DFT results

ωB97M-V//ωB97X-D3(BJ) run on homogeneous gas reaction AlF3 + SiH2 → Al(SiH2F)F2 (bond insertion) (remark: this method missed its lab check on activation energies) finished: relative enthalpy ΔH of the singlet TS in step 2 of 2 at 298 K (separated reactants as zero) = -130.7 kJ/mol
PBE0-D3(BJ)//ωB97X-D3(BJ) run on gas-phase silylation Rh(EtCp)(chd) + SiH4 → Rh(SiH3)(chd) + EtCpH, EtCpH: 1-ethylcyclopentadiene, chd: 1,3-cyclohexadiene (remark: not checked against measurements; part of the path wasn't followed, so the barrier may be higher) finished: relative enthalpy ΔH of the singlet TS in step 2 of 2 at 298 K (separated reactants as zero) = 61.7 kJ/mol
r2SCAN-D4//ωB97X-D3(BJ) run on gas-phase reaction between CoCl2 and SiH3 yielding CoCl and SiH3Cl by abstraction (remark: the same calculation in ωB97M-V missed its lab check on activation energies; the saddle lies below the separated products; part of the path wasn't followed, so the barrier may be higher) finished: transition-state enthalpy at 298 K (relative to the separated reactants, triplet path) = -147.6 kJ/mol
r2SCAN-D4//ωB97X-D3(BJ) run on the gas-phase addition MoOCl3 + BH3 → MoH(BH2O)Cl3 (remark: not checked against measurements; part of the path wasn't followed, so the barrier may be higher) finished: transition-state enthalpy at 298 K (relative to the separated reactants, doublet path, step 2 of 2) = -24.2 kJ/mol
ωB97M-V//ωB97X-D3(BJ) run on the gas-phase silylation Ir(acac)(CO)2 + SiH4 → Ir(SiH3)(CO)2 + Hacac, Hacac: acetylacetone (enol), acac: acetylacetonate (remark: not checked against measurements) finished: relative enthalpy ΔH of the singlet TS in step 2 of 2 at 298 K (separated reactants as zero) = 116.1 kJ/mol
PW6B95-D3(BJ)//ωB97X-D3(BJ) run on the gas-phase ligand exchange Rh(CH2CHCH2)(CO)2 + SiH2Cl2 → RhCl(CO)2 + SiH2ClCH2CHCH2 (remark: not checked against measurements) finished: relative enthalpy ΔH of the singlet TS in step 2 of 2 at 298 K (separated reactants as zero) = 90.7 kJ/mol
PBE0-D3(BJ)//ωB97X-D3(BJ) run on the gas-phase insertion GeH4 + GeH2 → GeH3GeH3 (remark: the same calculation in ωB97M-V missed its lab check on activation energies; part of the path wasn't followed, so the barrier may be higher) finished: 298 K enthalpy of the transition structure on the singlet PES relative to infinitely separated reactants = -50.2 kJ/mol
ωB97M-V//ωB97X-D3(BJ) run on gas-phase ligand exchange NiCp2 + AlH3 → NiHCp + AlH2Cp (remark: not checked against measurements) finished: enthalpy of the activated complex at 298 K relative to the separated-reactant asymptote (triplet route, elementary step 1 of 2) = 0.7 kJ/mol
r2SCAN-D4//ωB97X-D3(BJ) run on gas-phase ligand exchange Pt(MeCp)(CH3)3 + Al(CH3)2Cl → Pt(MeCp)(CH3)2Cl + Al(CH3)3 (remark: not checked against measurements) finished: relative enthalpy ΔH of the singlet TS in step 1 of 2 at 298 K (separated reactants as zero) = 41.2 kJ/mol
PW6B95-D3(BJ)//ωB97X-D3(BJ) run on gas-phase reaction SiCl(CH3)3 + Si(NH2)(OSiH3)3 → Si(CH3)3(NH2) + SiCl(OSiH3)3, second reactant: a molecular model of an amino group on oxide; surface modeled: silicon oxynitride (remark: not checked against measurements) finished: relative enthalpy ΔH of the singlet TS in step 1 of 2 at 298 K (separated reactants as zero) = 67.3 kJ/mol
r2SCAN-D4//ωB97X-D3(BJ) run on gas-phase formation of BHCl2 and BH2Cl from BCl3 and BH3 via ligand exchange (remark: not checked against measurements) finished: relative enthalpy ΔH of the singlet TS in step 1 of 2 at 298 K (separated reactants as zero) = -14.9 kJ/mol
CCSD(T)//ωB97X-D3(BJ) run on gas-phase addition reaction of MoOCl4 with BCl3 giving Mo(BCl2O)Cl5 (remark: not checked against measurements; its basis overbinds saddles with such heavy atoms, so the barrier is probably too low) finished: relative enthalpy ΔH of the singlet TS in step 2 of 2 at 298 K (separated reactants as zero) = 52.2 kJ/mol